Simulation summary

Task: estimate the r²SCAN+rVV10 result for a surface Cu atom (bonded to 9 Cu, and to Si of the adsorbate; level with the adsorbate-free surface's top heavy atom; one of 2 alike) beside the adsorbed product of the step SiH3(NiPr2) → SiH3* + NiPr2* on bare (111)-oriented copper surface (adsorbed at a surface density of 1.14 × 10¹⁴ per cm²) (remark: the product may have lower forms).
Answer: d_min(Cu–Cu) 2.48 Å, largest bond length d(Cu–Cu) 2.56 Å and Cu(surface)-Si(adsorbate) bond distance 2.44 Å